cubic Fr$_{2}$NaAsBr$_{6}$ (Fm-3m, no. 225), (110) surface, 7.8 Å thick layer
functional: DFT-HSE06
calculated energy band gap: 3.85 eV

InPtRhSc (1 0 0) (I$\bar{4}$m2, no. 119), 8.5 Å thick
functional: DFT-HSE06
calculated energy band gap: 0.00 eV